DFT results

HSE06 on r²SCAN geometries run on amorphous In-Ga-Zn oxide (In:Ga:Zn = 2:3:1), O atom (bonded to 1 In, 1 Ga and 1 Zn; 1.94 Å from the defect) at interstitial H (charge +1; as a hydroxyl; nearest metals Ga at 2.5 Å, In at 2.6 Å, In at 2.6 Å, In at 2.8 Å and Zn at 3.2 Å) (remark: such values missed their lab check; a learned potential made the glass; includes a lasting rearrangement of the glass) finished: ¹⁷O NMR quadrupolar coupling parameter C_Q = -5.39 MHz
DFT-r2SCAN run on amorphous In-Zn mixed oxide with a molar In-to-Zn ratio of 5:1, O atom (bonded to 4 In; 2.97 Å from the defect) at an O vacancy holding one H (charge +1; as H on metal; the missing O was bonded to 3 In and 1 Zn; nearest metals In at 1.8 Å, In at 2.0 Å, Zn at 2.2 Å, In at 2.4 Å and In at 3.4 Å) (remark: such values missed their lab check; a learned potential made the glass; includes a lasting rearrangement of the glass) finished: ¹⁷O NMR quadrupolar coupling parameter C_Q = -2.73 MHz, η (EFG) = 0.52
LAK on r²SCAN geometries run on amorphous Ga-Zn mixed oxide with a molar Ga-to-Zn ratio of 1:1, O atom (bonded to 3 Ga and 1 Zn at 1.92 to 2.18 Å), defect-free, quenched sample 3 (remark: such values missed their lab check; a learned potential made the glass) finished: ¹⁷O NMR quadrupolar coupling parameter C_Q = 2.49 MHz
DFT-r2SCAN run on amorphous In-Ga-Zn oxide (In:Ga:Zn = 3:1:2), O atom (bonded to 3 In and 1 Zn; 3.24 Å from the defect) at an O vacancy with one H 2.0 Å away (charge -1; as H on metal; the missing O was bonded to 3 In; the metals nearest to the vacant site are In at 1.7 Å, In at 1.7 Å, In at 2.2 Å, Ga at 3.6 Å and Ga at 3.6 Å) (remark: such values missed their lab check; a learned potential made the glass; metals trap two of the electrons, and in HSE06 such forms are almost never as stable as charge +1) finished: ¹⁷O NMR quadrupolar coupling parameter C_Q = 1.77 MHz, η (EFG) = 0.51